- La2Y3Si3C in P63/mcm: r2SCAN net moment 0.00 μB/atom
- triclinic Tl$_4$Al$_2$SiTe$_2$S$_5$ in P$\bar{1}$, (10$\bar{2}$)-oriented surface: band alignment in G0W0 (on r2SCAN's bands) ionisation energy by G0W0 5.06 eV, electron affinity by G0W0 at the most stable face 3.48 eV
- monoclinic Y$_5$AgSe$_8$ in C2/m: r2SCAN net moment 0.00 μB/atom
- tetragonal W$_2$CoGa in P4/nmm: r2SCAN volume 14.5 Å³/atom
- trigonal Y$_2$C in P$\bar{3}$m1: r2SCAN density 4.48 g/cm³, energy above competing phases 21 meV/atom, cohesive energy 5.68 eV/atom, states at Fermi level 0.59 per eV per atom
- tetragonal Ca$_2$Ce$_4$HfN$_8$ in I4/mmm: r2SCAN energy of formation -1.49 eV/atom
- double perovskite Ba$_2$ScNbO$_6$: G0W0 from r2SCAN, before the exciton theoretical band gap by G0W0, before the exciton 4.64 eV
- tetragonal Ni$_{12}$ZnSb$_3$ in P4/mmm: r2SCAN shear modulus 79 GPa, Young's modulus 208 GPa
- Sc2O2Se in P21/m, Cr on Sc's site: the study of a defect (r2SCAN, against HSE06's band edges) defect's formation energy in mid-gap, under the growth that favours it 1.34 eV
- A-type Nd$_2$O$_3$: HSE06 (remark: 4f levels left out) theoretical band gap 5.26 eV; vs lab value: band gap = 4.4 eV
- IrO3 in R-3c: r2SCAN volume 10.6 Å³/atom
- hexagonal Hf$_4$AsN$_4$Te in P6$_3$/mmc: r2SCAN net moment 0.00 μB/atom
- ε-Ti$_2$N in P4$_2$/mnm, (211)-oriented surface: r2SCAN work function 3.36 eV
- monoclinic Al$_{10}$Si$_2$O$_{19}$ in Pm: r2SCAN shear modulus 69 GPa, Young's modulus 176 GPa
- tetragonal Ti$_6$Ru$_3$ZnAl$_2$ in I4/mmm, (100)-oriented surface: r2SCAN surface energy 1.79 J/m2
- orthorhombic ZnAl$_2$P$_2$S in Pca2$_1$: r2SCAN energy of formation -0.82 eV/atom
- Sr4SmAsS4 in I4/m: r2SCAN+rVV10 (remark: 4f levels left out) theoretical band gap 1.31 eV
- triclinic CsAgHg$_2$Si$_2$Te$_6$ in P$\bar{1}$: PBEsol bulk modulus 10 GPa
- CdCoO3 in Pnma, (012) surface: r2SCAN surface energy 0.91 J/m2
- CoGa3 in Cmmm: r2SCAN density 7.15 g/cm³, energy above competing phases 34 meV/atom, cohesive energy 3.46 eV/atom, states at Fermi level 0.39 per eV per atom
- orthorhombic Zn$_2$AlPN$_4$ in Pmn2$_1$, Fe on the Al site: r2SCAN, against HSE06's band edges defect's donor level, below the conduction-band bottom 3.89 eV, defect's acceptor level, above the valence-band top 2.50 eV, depth of Fe's deepest level 1.72 eV
- Co25Al4 in I-43m: r2SCAN volume 11.2 Å³/atom
- KNb2CS2 in P-3m1: r2SCAN mean surface energy of the equilibrium shape 0.57 J/m², share of the equilibrium shape on its main form of face 75 %, flatness of the equilibrium shape 1.18, elongation of the equilibrium shape 1, sphericity of the equilibrium shape 0.86, formation energy of a 5 nm particle -1.031 eV per atom
- monoclinic KNaAl$_2$Te$_2$S$_2$ in C2/c, (001)-oriented surface, against: water: band alignment in G0W0 (on r2SCAN's bands) ionisation energy by G0W0 6.70 eV, electron affinity by G0W0 2.84 eV, margin for making hydrogen at pH 7 by G0W0 1.18 eV, margin for making oxygen at pH 7 by G0W0 1.45 eV, limiting margin for splitting neutral water by G0W0 at the most stable face 1.18 eV